N2O adsorbed on Ru(0001) precovered with 0.6 cymene per nm², 1.59 nm² cell, cymene: p-cymene
functional: RPBE//rev-vdW-DF2
remark: the same calculation in rev-vdW-DF2 missed its lab check on clean surfaces
binding energy to the surface (negative if bound): -0.24 eV

diamond-cubic Ge, sulfur at a substitutional site adjacent to sulfur at a substitutional site, q=+2, -3m (D3d) site symmetry, expt. lattice
functional: r2SCAN meta-GGA
mean S–Ge distance over 3 neighbors of the other S of the defect pair in a 64-site cell with one k-point: 2.385 angstrom
average distance between one of the two defect S atoms and 3 neighboring Ge atoms (64-site supercell, single k-point): 2.385 angstrom
net integrated spin magnetization: 0 μB